Calculated properties

Crystal & Space group & Case & Theory & Average Mössbauer isomer shift (IS) referenced to ruthenium metal [mm/s] \\
\hline
WRu$_5$Ga$_4$ & P4/mmm & Mössbauer hyperfine parameters of 99Ru & DFT (r2SCAN) & -0.47 \\
ScRu$_3$Ga$_2$ & Cmmm & Mössbauer hyperfine parameters of 99Ru & DFT (r2SCAN) & -0.45 \\